(0001) hexagonal Ta₇Nb₁₂N₂₀ surface [P6₃/mmc] by r2SCAN → γ_surf 2.75 J/m^2